Simulation summary

RuTcCrSc (F-43m), nonmagnetic calculation by r²SCAN => energy of formation -0.05 eV per atom